Calculated properties

gaseous [NbF5]2; PBE0-D3(BJ); minimum Nb-F distance from the central atom to a ligand: 1.821 Å; longest Nb-F bond length, centre to ligand: 2.090 Å; IAO atomic charge at the Nb center: 2.19 e; Bader partial charge on the Nb centre: 3.16 e; intramolecular distance between the two central atoms: 3.412 Å
isolated Se atom on suspended monolayer h-BN with one N monovacancy, the relaxed defect's two sides differ, and one is called the upper, where it lands from below; r2SCAN+rVV10; height above the sheet's mid-plane: -1.59 Å; QTAIM charge of Se: -0.93 e; magnetic moment in the PAW sphere of Se: 0.07 μB; closest Se···B contact distance between guest and sheet: 2.06 Å; greatest distance by which a membrane atom is displaced: 0.66 Å; net magnetic moment: 1 μ_B